DFT results

A (010) slab of calcium bismuth oxide (CaBi2O4) (space group C2/m, #12) (8.8 Å film) was studied in HSE06, where its electron affinity (EA) equals 2.31 eV.

Within HSE03, a (110) slab of ScAgZn2 intermetallic (space group F-43m, #216) (6.8 Å film) is found to have a computed bandgap of 0.00 eV.

A (101) slab of rubidium strontium antimonide (RbSrSb) (space group P4/nmm, #129) (9.3 Å film) was studied in r2SCAN, where its electron affinity (EA) equals 1.46 eV.

A neutral sulfur vacancy (site 7 of 7) in Mg4Zn4S7Se (space group Pm, #6) (32-atom cell) was studied in DSH, where its computed largest spacing between adjacent energy levels near the Fermi level equals 2.637 eV and its computed ε(lowest unoccupied) − ε(highest occupied) equals 2.637 eV.